Calculated properties

| compound | symmetry | functional | magnetization M [μB/atom] |
|---|---|---|---|
| Mn4FePtCo4 | #99 | HISS | 2.71 |
| Pt4CoAl5 | P4/mmm | LDA | 0.06 |
| Y2CoRu2 | Immm | PBEsol+SOC | 0.26 |
| Cu3Nb2S8 | #164 | HSE06+D3(BJ) | 0.23 |